Calculated properties

formula, space group, theory, average nearest-neighbor distance at the 4-coordinate Ge site [Å]
ordered Ge0.125Si0.875, Cm, DFT (PBEsol), 2.390
GeSi3, P2/m, r2SCAN meta-GGA, 2.406